Computed values

NbWS₂Se₂ (P3m1), neutral Vac_Nb (next to 6 Se), 48-atom supercell / optB88-vdW / density of states N(E) averaged over approximately E_F ± 0.4 eV 0.321 states/eV per atom